First-principles data

At the HISS level, F on O's site in amorphous InGaZnO4 of low density (5.53 g/cm³) (at an O site originally bonded to Zn at 1.82 Å, Ga at 1.90 Å, In at 2.21 Å, In at 2.49 Å) (remark: a learned potential made the glass; not checked against measurements; one site in one model; includes a lasting rearrangement of the glass) shows a trap depth E$_{c}$ − E$_{t}$ (+/-) of -0.02 eV.